DFT results

Calculations on iridium-site silver (site 1 of 3) in La2Ir4RhGe3 (C222, orthorhombic) (1 out of 12) with DFT-HSE06 (remark: doubtful: it includes the strain energy of another functional's geometry) yield a substitution energy E_sub of 1.99 eV. With SOGGA11, we obtain for Sb substituting for As (site 2 of 2) in Ca8As5S (I-4) (1 in 10) a substitution energy E_sub of 0.52 eV. With DFT (LDA), we obtain for aluminum-site mercury (site 2 of 6) in AgCu3Al6 (P3m1, trigonal) (1 out of 18) (remark: doubtful: it includes the strain energy of another functional's geometry) a substitution energy E_sub of 0.23 eV. With DFT-r2SCAN, we obtain for tin-site lutetium in chalcopyrite zinc tin phosphide (I-42d, tetragonal) (1 out of 10) a substitution energy E_sub of -0.85 eV. With MS1, we obtain for tantalum-site bismuth (site 2 of 2) in Ta3W4Mo (P4/mmm, tetragonal) (1 out of 12) (remark: doubtful: it includes the strain energy of another functional's geometry) a substitution energy E_sub of 3.59 eV. Calculations on Li substituting for Mg in CaMgScIn (F-43m) (1 in 8) with DFT-HSE06 yield a substitution energy E_sub of -0.04 eV. With LAK, we obtain for Ag substituting for Mg in MgHgTe2 (P3m1) (1 in 9) (remark: doubtful: it includes the strain energy of another functional's geometry) a substitution energy E_sub of 2.22 eV. Calculations on vanadium-site manganese in 211 MAX phase vanadium aluminum carbide (1 out of 16) with AM05 (remark: doubtful: it includes the strain energy of another functional's geometry) yield a substitution energy E_sub of 0.85 eV. Calculations on oxygen-site sulfur (next to 1 Bi) in KBa2BiO5 (Immm, orthorhombic) (1 out of 20) with MS0 (remark: doubtful: it includes the strain energy of another functional's geometry) yield a substitution energy E_sub of 1.78 eV. With OFR2, we obtain for aluminum-site tantalum (next to 3 C) in Al8C3N4 (R-3m, rhombohedral) (1 out of 24) (remark: doubtful: it includes the strain energy of another functional's geometry) a substitution energy E_sub of 1.06 eV. Calculations on germanium-site silicon in germanium disulfide (I-42d, tetragonal) (1 out of 16) with LAK (remark: doubtful: it includes the strain energy of another functional's geometry) yield a substitution energy E_sub of -1.00 eV. Calculations on hafnium-site manganese in HfTiRh6 (P4/mmm, tetragonal) (1 out of 4) with PET-OMat-S (machine-learned potential) yield a substitution energy E_sub of 2.81 eV. With PET-MAD-S 1.6 (machine-learned potential), we obtain for Sb substituting for Sn in HfTaSn2S8 (C2/m) (1 in 4) (remark: doubtful: it includes the strain energy of another functional's geometry) a substitution energy E_sub of 1.21 eV. Calculations on niobium-site rhodium in L12 NbRu3 (1 out of 8) with DFT-HSE06 (remark: doubtful: it includes the strain energy of another functional's geometry) yield a substitution energy E_sub of 1.69 eV. With DFT-HSE06, we obtain for nickel-site gold (5-fold site) in YNi3Si3 (I4/mmm, tetragonal) (1 out of 12) a substitution energy E_sub of 1.20 eV. With DFT-HSE06, we obtain for sulfur-site arsenic in Ag2HgSiS2Se2 (Fmm2, orthorhombic) (1 out of 8) (remark: doubtful: it includes the strain energy of another functional's geometry) a substitution energy E_sub of 1.67 eV. With DFT-PBEsol, we obtain for gallium-site boron in In3GaP4 (P-4m2, tetragonal) (1 out of 4) a substitution energy E_sub of 1.68 eV. Calculations on silicon-site indium (site 2 of 7) in Ge7Si7C2 (P1, triclinic) (1 out of 14) with DFT (LDA) (remark: doubtful: it includes the strain energy of another functional's geometry) yield a substitution energy E_sub of 1.17 eV. With r2SCAN+rVV10, we obtain for aluminum-site cadmium in Mg3Ag4Al (R-3m, rhombohedral) (1 out of 4) a substitution energy E_sub of 0.05 eV. Calculations on Hg substituting for B in chalcopyrite CuBSe2 (I-42d) (1 in 8) with r2SCAN+D3(BJ) yield a substitution energy E_sub of 0.99 eV. Calculations on gold-site indium (next to 6 Al and 4 Au) in Au3Al2 (Pnma, orthorhombic) (1 out of 24) with r2SCAN+SOC (remark: doubtful: it includes the strain energy of another functional's geometry) yield a substitution energy E_sub of 1.42 eV. Calculations on indium-site cadmium in In2GaAl4P7 (Imm2, orthorhombic) (1 out of 4) with DFT (LDA) (remark: doubtful: it includes the strain energy of another functional's geometry) yield a substitution energy E_sub of 1.05 eV. Calculations on arsenic-site tellurium in In3AlAs4 (I-42m, tetragonal) (1 out of 16) with SevenNet-l3i5 (machine-learned potential) yield a substitution energy E_sub of 0.21 eV. With PET-OMat-S (machine-learned potential), we obtain for Fe substituting for Ni in IrRhNi2Al4 (P4/mmm) (1 in 8) a substitution energy E_sub of 0.44 eV. Calculations on nickel-site silver in Pt7Ni (Fm-3m, cubic) (1 out of 4) with r2SCAN+rVV10 yield a substitution energy E_sub of 0.01 eV. With DFT-HSE06, we obtain for aluminum-site germanium (4-fold site) in CaAgAl6 (P4/mmm, tetragonal) (1 out of 24) a substitution energy E_sub of 0.45 eV. With DFT-PBEsol, we obtain for manganese-site cobalt in BaMnRhP2 (I-4m2, tetragonal) (1 out of 5) a substitution energy E_sub of -0.23 eV. With SevenNet-l3i5 (machine-learned potential), we obtain for Ta substituting for Nb in Ti2NbAl3 (P-3m1) (1 in 6) a substitution energy E_sub of 0.16 eV. Calculations on Y substituting for Ca in Ca2Pd3Zn (R-3m) (1 in 8) with DFT (LDA) (remark: doubtful: it includes the strain energy of another functional's geometry) yield a substitution energy E_sub of -0.19 eV. With PET-OMat-S (machine-learned potential), we obtain for Mn substituting for Sc in ScInTe3 (Cc) (1 in 6) (remark: doubtful: it includes the strain energy of another functional's geometry) a substitution energy E_sub of 2.97 eV. Calculations on In substituting for Si in BaSiSe3 (C2/m) (1 in 8) with revTPSS (remark: doubtful: it includes the strain energy of another functional's geometry) yield a substitution energy E_sub of 1.51 eV. Calculations on tantalum-site niobium in TaIrCoAl (P4mm, tetragonal) (1 out of 8) with DFT-HSE06 yield a substitution energy E_sub of 0.06 eV.